Crystal; Space group; System; Functional; Remark; IP [eV]
W2Se3S; #8; ultrathin sheet, 1 layer; LDA; doubtful; 5.32